First-principles data

## Fe3MoHf2 [R-3m], W incorporated on the Mo sublattice (W_Mo), 1 in 4
HSE06 hybrid DFT results
remark: not the ground state; doubtful: it includes the strain energy of another functional's geometry
substitution energy E_sub: 0.11 eV

## ScLa4 [I4/mmm]
GGA-PBEsol results
mean density of states in a window of roughly ±0.2 eV centred on EF: 1.537 states/eV per atom
GH: 21.24 GPa
Hill-averaged Young's modulus: 51.69 GPa
elastic stiffness coefficient c11: 64.24 GPa
elastic stiffness coefficient c12: 4.18 GPa
elastic stiffness coefficient c13: 22.68 GPa

## Pd6Ba2GeAs [R-3m], (11-20) face, 10.0 Å film
HSE06 hybrid DFT results
WF: 3.76 eV

## Cd3S2Se [Immm], neutral interstitial H atom (H_i), 30-atom cell
GGA-PBEsol results
mean density of states in a window of roughly ±0.4 eV centred on EF: 0.066 states/eV per atom

## SnK2Cs2GeF12 [C2]
r2SCAN meta-GGA results
ρ_calc: 3.234 g/cm3
⟨dNN⟩: 2.097 angstrom
a-axis lattice constant: 13.04 angstrom
lattice parameter b: 10.90 angstrom
length of lattice vector c: 6.292 angstrom
lattice angle β of the conventional cell: 118.8 degrees

## In2Zn4Zr3 [C2/m]
GGA-PBEsol results
mean density of states in a window of roughly ±0.2 eV centred on EF: 0.452 states/eV per atom
GH: 72.11 GPa
Hill-averaged Young's modulus: 177.7 GPa
Poisson's ratio νH in the Hill approximation: 0.232
longitudinal wave speed cL in a polycrystal: 5.164 km s⁻¹
aggregate shear-wave velocity VS: 3.050 km s⁻¹

## Y5Sb3 [P63/mcm], As incorporated on the Sb sublattice (As_Sb), 1 in 12
r²SCAN+SOC results
mean density of states in a window of roughly ±0.4 eV centred on EF: 0.714 states/eV per atom

## BiScSb2Se6 [Cm]
HISS results
theoretical bandgap: 1.35 eV

## HgLi4Hf [C2/m]
MACE-MPA-0 (machine-learned potential) results
formation enthalpy: 0.08 eV atom⁻¹

## HfIn2MnO6 [R3]
PBEsol0 results
theoretical largest energy gap near the Fermi level: 2.901 eV
theoretical energy separation between the highest filled and lowest empty states: 2.901 eV
largest atomic spin magnetic moment: 4.578 μB

## L12 AgPt3, Ga incorporated on the Pt sublattice (Ga_Pt), 3.7% Ga
GGA-PBEsol results
mean density of states in a window of roughly ±0.4 eV centred on EF: 0.805 states/eV per atom

## MgCd5S2Se4 [Cm]
r2SCAN meta-GGA results
theoretical bandgap: 1.39 eV

## Sc8BiSbTe6 [Immm]
SevenNet-l3i5 (machine-learned potential) results
aggregate shear-wave velocity VS: 2.178 km s⁻¹
θD from elastic constants: 245.9 K

## chalcopyrite GaAgTe2, Al incorporated on the Ag sublattice (Al_Ag), 25% Al
OFR2 results
theoretical energy separation between the highest filled and lowest empty states: 0.000 eV

## MoP2 [Cmc21], N substituting for P (5-fold site), 1 in 24
HSE06 hybrid DFT results
remark: doubtful: it includes the strain energy of another functional's geometry
substitution energy E_sub: 2.41 eV

## Al4Ag5 [I4/mmm], neutral interstitial C atom (C_i), 27-atom cell
SG4 results
mean density of states in a window of roughly ±0.4 eV centred on EF: 0.326 states/eV per atom